DFT results

Calculations on the reaction CH3CH2OH* → CH2CH2OH* + H* on Ru(0001) precovered with 2.5 acac per nm² (1.59 nm² cell, acac: acetylacetonate) with harmonic transition-state theory on RPBE//rev-vdW-DF2 yield a log10 kb (s⁻¹ per site, unit coverages) at 300 °C of 4.6.

With harmonic transition-state theory on rev-vdW-DF2, we obtain for the reaction TaCp(CO)2* → Ta(CO)2* + (Cp)* on N-terminated ε-TaN(10-11) (remark: this method missed its lab check on barriers; a much lower path may exist) a log10 kb (s⁻¹ per site, unit coverages) at 300 °C of 4.0.

Calculations on bond scission in MoOCl3* yielding MoOCl2* + Cl* on Si-terminated Mo3Si(110) after adsorption of an additional 17.7 Si atoms nm⁻² (surface cell area 1.35 nm²) with harmonic transition-state theory on optB88-vdW//rev-vdW-DF2 (remark: the same calculation in rev-vdW-DF2 missed its lab check on clean surfaces' barriers; the surface itself rearranges; the layer rearranges into a higher form than its reference, and a lower one may exist; the search may have missed a lower arrangement of the layer; only an estimate, as no saddle converged) yield a log10 kb (s⁻¹ per site, unit coverages) at 300 °C of 7.9 and a log10 of the reaction probability per incident gas molecule at 300 °C of 0.0.

Calculations on the reaction C6H6* → cyclo[CCHCHCHCHCH]* + H* on Ru/Si-terminated CsCl-type RuSi(110) precovered with 14.4 Si per nm² (surface cell area 0.97 nm²) with harmonic transition-state theory on r2SCAN+rVV10//rev-vdW-DF2 (remark: the same calculation in rev-vdW-DF2 missed its lab check on clean surfaces' barriers; the surface itself rearranges) yield a log10 kb (s⁻¹ per site, unit coverages) at 300 °C of 1.5.

Calculations on bond scission SiH3CH3* → SiH2CH3* + H* on Ni/Si-terminated NiSi(111) bearing 1.9 coadsorbed dimethylaminopropoxide (dmap) per nm² (1.54 nm² cell, dmap: 1-dimethylamino-2-propoxide) with harmonic transition-state theory on r2SCAN+rVV10//rev-vdW-DF2 (remark: the same calculation in rev-vdW-DF2 missed its lab check on clean surfaces' barriers; the layer rearranges into a lower form than its reference; the layer has a lower arrangement that the search missed; the saddle has no imaginary mode on a rigid slab; the barrier may be too low, as DFT didn't follow the whole path) yield a log10 kb (s⁻¹ per site, unit coverages) at 300 °C of 0.5.

With harmonic transition-state theory on rev-vdW-DF2, we obtain for the F-transfer step from adsorbed Al(CH3)2F to the Rh(100) surface, Al(CH3)2F* → Al(CH3)2* + F* (remark: this method missed its lab check on barriers; only an estimate, as no saddle converged; a reactant or product has no intact minimum) a log10 kb (s⁻¹ per site, unit coverages) at 300 °C of 9.1.

With harmonic transition-state theory on optB88-vdW//rev-vdW-DF2, we obtain for CH2N* → HCN* + H* on Al-terminated θ-CuAl2(001) with 8.2 N/nm² preadsorbed (surface cell area 1.46 nm²) (remark: the same calculation in rev-vdW-DF2 missed its lab check on clean surfaces' barriers; the surface itself rearranges; the layer rearranges into a higher form than its reference, and a lower one may exist; the layer rearranges into a lower form than its reference; the layer has a lower arrangement that the search missed; the search may have missed a lower arrangement of the layer; may include a further rebuilding of the surface) a log10 kb (s⁻¹ per site, unit coverages) at 300 °C of 8.6.

Calculations on the reaction MoO(Cp)* → Mo(Cp)* + O* on Mo(110) with harmonic transition-state theory on RPBE//rev-vdW-DF2 (remark: an adsorbate's ring lies on the surface, and has nearly left its metal; the barrier may be too low, as DFT didn't follow the whole path) yield a log10 kb (s⁻¹ per site, unit coverages) at 300 °C of 5.9.

With harmonic transition-state theory on RPBE//rev-vdW-DF2, we obtain for I loss from adsorbed SiH2I2 to give SiH2I* and I* on the Co/Si termination of CoSi(100) after preadsorption of 4.3 PF3/nm² (surface cell area 1.17 nm²) (remark: only an estimate, as no saddle converged) a log10 kb (s⁻¹ per site, unit coverages) at 300 °C of -9.0 and a decadic logarithm of the reactive sticking coefficient at 300 °C in the absence of blocking by the layer of -28.5.

Calculations on the reaction MoCl5* + SiI3* → MoCl4* + SiClI3* on the Si-terminated Mo5Si3(110) surface with harmonic transition-state theory on RPBE//rev-vdW-DF2 (remark: a bond is so stretched that an adsorbate may be little more than its pieces; the saddle has no imaginary mode on a rigid slab; further bonds break past the saddle) yield a log10 kb (s⁻¹ per site, unit coverages) at 300 °C of -3.8.

Calculations on the reaction Si(CH3)3(OCH(CH2N(CH3)2)(CH3))* → dmap* + Si(CH3)3* on Cu(111) (dmap: 1-dimethylamino-2-propoxide) with harmonic transition-state theory on RPBE//rev-vdW-DF2 yield a log10 kb (s⁻¹ per site, unit coverages) at 300 °C of -1.6 and a log10 of the reaction probability per incident gas molecule at 300 °C of -34.6.

With harmonic transition-state theory on r2SCAN+rVV10//rev-vdW-DF2, we obtain for the reaction SiH2I2* → SiH2I* + I* on Si-terminated PtSi(011) (axes b < a < c) precovered with 4.4 PF3 per nm² (surface cell area 1.58 nm²) (remark: the same calculation in rev-vdW-DF2 missed its lab check on clean surfaces' barriers; the layer rearranges into a lower form than its reference; an adsorbed state may be short-lived; the surface itself rearranges; the layer rearranges into a higher form than its reference, and a lower one may exist; the layer has a lower arrangement that the search missed; the search may have missed a lower arrangement of the layer) a log10 kb (s⁻¹ per site, unit coverages) at 300 °C of 1.2.

With harmonic transition-state theory on rev-vdW-DF2, we obtain for the reaction Mo(NH)I* → Mo(HI)N* on Mo/N-terminated β-Mo2N(001) (remark: this method missed its lab check on barriers; a lower path, on which other bonds change too, may exist) a decadic logarithm of the backward rate coefficient in s⁻¹ at 300 °C of 6.0.

Calculations on the reaction Ir(CH2CHCHCH2)(Cp)* → Ir(Cp)* + CH2CHCHCH2* on Ir(100) with harmonic transition-state theory on RPBE//rev-vdW-DF2 (remark: the path may rise further; only an estimate, as no saddle converged) yield a log10 kb (s⁻¹ per site, unit coverages) at 300 °C of -35.7 and a log10 of the reaction probability per incident gas molecule at 300 °C of -20.1.

With harmonic transition-state theory on rev-vdW-DF2, we obtain for SiH4* + Cl* → SiH3* + HCl* on Si-terminated NiSi2(111) with a Cl precoverage of 9.5 per nm² (surface cell area 1.15 nm²) (remark: this method missed its lab check on clean surfaces' barriers; the surface itself rearranges; the layer rearranges into a higher form than its reference, and a lower one may exist; the barrier may be too high, as the path starts above the reactants' lowest state) a log10 kb (s⁻¹ per site, unit coverages) at 300 °C of -8.6.

With harmonic transition-state theory on rev-vdW-DF2, we obtain for WOCl4* → WCl4* + O* on Si-terminated tetragonal WSi2(112) with 14.5 preadsorbed Si atoms/nm² (surface cell area 1.24 nm²) (remark: this method missed its lab check on clean surfaces' barriers; the surface itself rearranges; an adsorbed state may be short-lived; the layer rearranges into a lower form than its reference; the barrier may be too high, as the path starts above the reactants' lowest state; the saddle has no imaginary mode on a rigid slab; the search may have missed a lower arrangement of the layer; further bonds break past the saddle) a log10 kb (s⁻¹ per site, unit coverages) at 300 °C of -2.0.